Simulation summary

Pd6Ge2Si in P-6; MACE-MPA-0 (machine-learned potential); elastic constant C44: 71.78 GPa; Poisson's ratio (Hill average): 0.370; longitudinal speed of sound in a polycrystal: 4.539 km/s; transverse speed of sound in a polycrystal: 2.060 km/s; elastic Debye temperature: 279.1 K